* LaPtSb (space group P63mc), neutral Sb vacancy, 24-atom cell: PBEsol mean outward relaxation of the nearest neighbours around the defect 0.024 Å, maximum host-atom displacement Δr_max 0.133 Å